Simulation summary

C$_{18}$H$_{8}$O$_{4}$ [No. 14]
functional: DSH
calculated minimum vertical band gap: 4.582 eV

C$_{18}$H$_{10}$Br$_{2}$N$_{2}$ [No. 14]
functional: rVV10
calculated minimum vertical band gap: 2.122 eV

BrNZr [No. 166]
functional: SCAN+rVV10
calculated minimum vertical band gap: 2.344 eV

MoSe$_{6}$W$_{2}$ [No. 187], at 0.5 GPa
functional: HSE06+D3
calculated minimum vertical band gap: 1.798 eV

C6H12N2PdS4 [P-1], at 4.5 GPa
functional: HSE06+D3
calculated minimum vertical band gap: 3.439 eV

AsP$_{3}$S$_{8}$Se$_{8}$Tl$_{4}$ [No. 5]
functional: TASK
calculated minimum vertical band gap: 1.450 eV

AlB$_{2}$Ga$_{2}$N$_{5}$ [No. 160], at 3 GPa
functional: vdW-DF3-opt2
calculated minimum vertical band gap: 3.333 eV

In2SeS [P-6m2], +2% biaxial strain in the (0001) plane
functional: GW (G0W0@PBE)
calculated minimum vertical band gap: 0.759 eV